K2W3Mo3Te6 [P-6] by r2SCAN+rVV10 → formation energy -0.48 eV per atom
Co4H [I4/mmm] by r2SCAN meta-GGA → site magnetic moment (max.) 1.90 μ_B, saturation magnetization 1.80 T, absolute value of the spin polarization at E_F 71 %, energetic preference for ferromagnetism over the lowest-lying alternative ordering 189 meV per magnetic atom